* bare (111) facet of bixbyite-structured Sc2O3, ligand transfer O* + CCl4 → O-CCl3* + Cl*, which hands Cl to a top Sc atom (originally bonded to 5 O), surface area of 1.67 nm² per cell: r2SCAN+rVV10 zero-point correction to the adsorption energy before reaction 0.02 eV
* nitrogen vacancy (V_N) in the vicinity of the SiO2/GaN(1-100) interface, 3.3 Å into the GaN from interface 1, total charge +1, reaction: the N vacancy + H2 → 2 H on its cations: r2SCAN + harmonic transition-state theory (remark: one path at one site in one model; only H's modes are counted, with one too many at the saddle; no tunnelling; not checked against measurements) H/D KIE for the reverse step at 125 °C 0.9, H/D KIE for the reverse step at 400 °C 0.9
* amorphous In-Zn-O with In:Zn = 1:3, O atom (bonded to 1 In and 3 Zn; to 2 In and 2 Zn without the defect; 2.68 Å from the defect) at an O vacancy (charge +2; the missing O was bonded to 4 Zn; nearest metals Zn at 1.5 Å, Zn at 1.9 Å, Zn at 2.8 Å, Zn at 2.9 Å and Zn at 3.0 Å): r2SCAN (remark: such values missed their lab check; a learned potential made the glass; includes a lasting rearrangement of the glass) nuclear quadrupole coupling constant C_Q of ¹⁷O -3.00 MHz, ηQ 0.44
* a-SnO2, reaction Sn-O + CH3OH → Sn-OCH3 + H-O of one molecule with one Sn-O bond, for one 1.93 Å Sn–O bond chosen for its low-energy transition state, attacked Sn coordinated by 5 O, leaving O by 2 Sn, Sn–O–Sn angle 141°: PBE0-D3(BJ) on r2SCAN+rVV10 geometries (remark: not checked against measurements; a learned potential made the glass; other bonds change too; the search is unsure in glasses with a metal) reactant complex energy with respect to the isolated molecule and the empty glass 0.56 eV
* amorphous In-Ga-O with In:Ga = 2:1, O atom (neighbours Ga at 1.90 Å (which has 5 O), Ga at 1.91 Å (4 O), In at 2.25 Å (6 O), In at 2.43 Å (6 O); 3.97 Å from the defect) at an O vacancy (charge +2; the missing O was bonded to 1 In and 2 Ga; nearest metals Ga at 2.1 Å, In at 2.4 Å, Ga at 2.6 Å, In at 3.3 Å and In at 3.3 Å): LAK with a full core hole on r2SCAN geometries (remark: such values missed their lab check; a learned potential made the glass) O K-edge absorption onset shift relative to the same atom without the defect 0.30 eV, shift in the center of gravity of the O K-edge absorption relative to the same atom without the defect 0.04 eV
* gas-phase conversion of Ta(CH3)2(OH)Cl2 to Ta(CH3)(OH)2Cl2 via protonolysis by H2O with release of CH4: CCSD(T)//ωB97X-D3(BJ) (remark: the same calculation in ωB97M-V missed its lab check on activation energies; its basis overbinds saddles with such heavy atoms, so the barrier is probably too low) singlet TS enthalpy relative to isolated reactants (T = 298 K) 30.9 kJ/mol
* one Bi adatom on 4H-polytype SiC(0001) with every top Si capped by one H, before reaction with the surface: r2SCAN+rVV10 (remark: this method missed its lab check; rests on an intact structure that is metastable against reacting with the surface) atomic binding energy to the surface, referenced to the atom in vacuum (positive if bound) 0.16 eV
* MoO2Cl2 adsorbed on Si-terminated tetragonal MoSi2(112) precovered with 6.5 CH3 per nm², in-plane cell area 1.24 nm²: r2SCAN+rVV10//rev-vdW-DF2 (remark: the same calculation in rev-vdW-DF2 missed its lab check on clean surfaces; the surface itself rearranges; the layer rearranges into a higher form than its reference, and a lower one may exist; it may split as it lands; the layer has a lower arrangement that the search missed; may include a further rebuilding of the surface) energy of adsorption (negative = exothermic) -3.01 eV
* gallium nitride (GaN), arsenic-vacancy pair (As_N–V_N), total magnetic moment 1 μB for q = +2 and 0 μB for q = +1: HSE06 + one-dimensional multiphonon theory (remark: one charge is never the lowest (negative U); other routes probably dominate; such values missed their lab check badly, and real capture can be far faster) electron trapping cross-section at room temperature, direct multiphonon mechanism, trap charge +2 before capture 4.6e-24 cm², electron trapping cross-section at 450 K, direct multiphonon mechanism, trap charge +2 before capture 3.7e-22 cm², direct multiphonon electron capture coefficient at room temperature for the defect in charge state +2 1.2e-16 cm³/s, apparent activation energy for thermally activated electron capture, from σn(T) near 300 K, capture at charge +2 0.26 eV
* aqueous [MoO(C2O4)(OH)(H2O)2], octahedral, doublet, ligand bound by 2 carboxyl O; ligand, in any protonation state: oxalate: B3LYP-D4/C-PCM with 12 explicit outer waters mean length of the Mo–O bonds to the ligand's carboxyl donors 2.072 Å, d_avg(Mo=O) 1.680 Å, mean Mo–O(hydroxido) bond length 1.914 Å, average Mo–O distance to the coordinated water molecules 2.202 Å, number of hydrogen bonds donated to outer-sphere water molecules 5, number of H-bonds accepted by the solute from the outer waters 3
* a 6-layer stack of MoS2 in AbA BcB CaC BcB AbA BcB stacking, sites lettered from the bottom, anions in capitals: rev-vdW-DF2 (remark: not checked against measurements) V_2 − V_1 (mean electrostatic potential at each layer's atoms, layers numbered from the bottom) -53.1 mV, V_3 − V_2 (mean electrostatic potential at each layer's atoms, layers numbered from the bottom) -61.6 mV, V_4 − V_3 (mean electrostatic potential at each layer's atoms, layers numbered from the bottom) 61.7 mV, V_5 − V_4 (mean electrostatic potential at each layer's atoms, layers numbered from the bottom) 62.2 mV, V_6 − V_5 (mean electrostatic potential at each layer's atoms, layers numbered from the bottom) -70.5 mV
* single Sn adatom on the Ru(10-10) surface: transition-state theory on RPBE with PBEsol's prefactor (remark: the same calculation in r2SCAN+rVV10 missed its lab check on barriers; the program warned about an electronic state; the slab's magnetism may be an artefact) single-path hopping rate in the most favorable direction at 25 °C 2.9e+08 s⁻¹, single-path hopping rate in the most favorable direction at 100 °C 1.9e+09 s⁻¹, single-path hopping rate in the most favorable direction at 250 °C 1.5e+10 s⁻¹, single-path hopping rate in the most favorable direction at 400 °C 5e+10 s⁻¹
* TS of the oxidative addition Pt(CH2CHCH2)2(g) + CH4(g) → PtH(CH2CHCH2)2(CH3)(g), along the singlet reaction coordinate: ωB97X-D3(BJ) d(C–H) of the breaking bond 1.54 Å, bond order (Mayer) of the C–H bond undergoing cleavage 0.43, incipient Pt–C bond distance 2.22 Å, MBO of the forming Pt–C bond 0.56, incipient Pt–H bond distance 1.60 Å, MBO of the forming Pt–H bond 0.57
* tetragonal niobium trialuminide (NbAl3) (I4/mmm), niobium-site zinc, element-rich limits at μi = μi(pure element) or where a vacancy formation energy reaches zero, other compounds neglected: RPBE on r2SCAN geometries (remark: not checked against measurements) solution energy of Zn under Nb-rich conditions, relative to bulk Zn 2.82 eV, solution energy of Zn under Al-rich conditions, relative to bulk Zn 1.14 eV
* tetragonal hafnium silicate (HfSiO4) (I4_1/amd), fluorine-hydrogen pair (F_O–H_i), charge +1, spin 1/2, about C1 symmetry, nucleus: H with 2 O at 1.82 to 2.06 Å, 1 Si at 1.98 Å and 1 F at 2.01 Å, part of the defect and with the most spin: r2SCAN on HSE06 geometries (remark: this charge is never the stable one) isotropic ¹H HFCC a_iso 1240 MHz, ¹H anisotropic hyperfine constant b (A∥ = a + 2b) 5.17 MHz, N↑ − N↓ in the atom's Voronoi cell 0.623 electrons
* BH2OC(CH3)(CHC(CH3)(O))* → BHOC(CH3)(CHC(CH3)(O))* + H* on Mo(321): RPBE//rev-vdW-DF2 (remark: a lower, chelated state may have been missed) forward barrier Ea,fwd, referenced to the adsorbed reactant 0.34 eV